{"compound": "CH3CCH adsorbed on Al-terminated Al3Ta(110)", "method": "rev-vdW-DF2", "minimum bond length from adsorbed-species carbon to surface aluminum [Å]": 1.99, "minimum bond length from adsorbed-species carbon to surface tantalum [Å]": 2.31, "longest C-H bond length in the adsorbate [Å]": 1.11, "longest carbon-carbon bond length in the adsorbate [Å]": 1.50}
{"compound": "C2H4 adsorbed on Al-terminated θ-CuAl2(001) precovered with 4.1 C2H5 per nm²", "system": "1.46 nm² cell", "method": "rev-vdW-DF2", "remark": "the surface itself rearranges", "minimum bond length from adsorbed-species carbon to surface aluminum [Å]": 2.00, "longest C-H bond length in the adsorbate [Å]": 1.11, "length of the C–C bond in the adsorbed state [Å]": 1.54}